RPBE//r²SCAN+rVV10 predicts that the reaction O-SiMe3* + AlMe2(OiPr) → O-AlMe(OiPr)* + SiMe4 (inhibitor's displacement; following O-H* + SiMe3(NMe2) → O-SiMe3* + HNMe2; the grafted Si is bonded to one O of the surface) on α-cristobalite SiO2(101) with 4.9 single silanols per nm² (1.63 nm² cell) (remark: not checked against measurements; a higher saddle may lie on the way) has an E_a from the adsorbed state of 2.20 eV, a transition state energy with respect to the isolated reactants of 2.14 eV and an activation energy of the reverse reaction starting from the adsorbed products of 2.70 eV.
DD-r²SCAN gives Bi_Hf in hafnon (HfSiO4) (in its lowest form at each charge) (remark: not checked against measurements) a relaxation volume for q = +1, E_F at the VBM of 0.8 Å^3, a relaxation volume in charge state +1 with the Fermi level at the conduction band minimum of 4.6 Å^3, a linear strain dependence of the formation energy under in-plane biaxial tension on (001), defect charge +1, Fermi level pinned at the valence band edge of 12 meV/% and a strain sensitivity of the charged-state formation energy at the VBM, q = +1, uniaxial tensile stress along [100], signed per unit tensile strain of 6 meV/%.
r²SCAN-D4//ωB97X-D3(BJ) predicts that gaseous H2CS (name: thioformaldehyde) (remark: this method's mean absolute error is over its lab check's limit) has a vertical IP of 9.17 eV.
r²SCAN predicts that an O atom (bonded to 1 In and 3 Zn; 3.66 Å from the defect) at an O vacancy (charge +2; the missing O was bonded to 3 In and 2 Zn; nearest metals In at 2.5 Å, In at 2.5 Å, Zn at 2.5 Å, In at 2.6 Å and Zn at 2.7 Å) in amorphous indium zinc oxide with an atomic In:Zn ratio of 1:5 (remark: not checked against measurements; a learned potential made the glass; without the cell's charged background, about 0.2 eV higher per unit of positive charge; with the core hole its sign may differ) has an initial-state ΔBE(O 1s) vs. the O mean in the defect-free film of 0.48 eV and an initial-state O 1s core-level shift (CLS) from the same atom's binding energy in the pristine structure of 0.18 eV.
one-shot HSE06 on r²SCAN+rVV10 orbitals and geometries predicts that an isolated slab with 2 metal-atom layers built from bulk ferroelectric Pca21 ZrO2 in the (111) orientation (polar axis c, with 4 × (O replaced by 2 F) on each face per 46 Å² cell, faces named by its polarization as cut) (remark: not checked against measurements; the film left that phase as it relaxed, and what it became depends on the search; the phase may yet survive in DFT) has a surface excess energy per unit area, averaged over the top and bottom surfaces and referenced to the crystal and free HF and H2O at 0 K of -1.070 J m⁻², an energy measured from bulk monoclinic (P21/c) and reservoirs of free HF and H2O at 0 K of -701.8 meV per cation and a reaction energy relative to the bare film per O replaced by 2 F, consuming HF and releasing H2O (negative if favorable) of -1.572 eV.
HSE06 gives Os_i in Si-I (charge 0, spin 1, about Td symmetry, nucleus: Si with 4 Si at 2.32 to 2.35 Å, 4.78 Å from the atom with the most spin, mean of 4 alike) (remark: the isotropic part lacks core polarization) a smallest-magnitude principal value of the ²⁹Si hyperfine tensor of 5.52 MHz, a median-magnitude eigenvalue of A(²⁹Si) of 5.52 MHz and a ²⁹Si A-tensor eigenvalue of greatest magnitude of 6.57 MHz.
TASK gives a C vacancy near the interface of SiO2 on 4H-SiC(1-100) (5.6 Å into the 4H-SiC from interface 1, at a site bonded to 4 Si) (remark: one site in one model; the same calculation in HSE06 missed its lab check) an effective U for charge state +1 of 0.16 eV and an effective U for charge state 0 of 0.99 eV.
r²SCAN gives Ti3O in P-31c, trigonal (r2SCAN structure) a resistivity–mean free path product for transport along a, constant-λ approximation of 50.6 ×10⁻¹⁶ Ω m², a ρ₀λ product along c (constant mean free path approximation) of 21.8 ×10⁻¹⁶ Ω m² and a ρλ product (constant mean free path, from the direction-averaged conductivity) of 35.1 ×10⁻¹⁶ Ω m².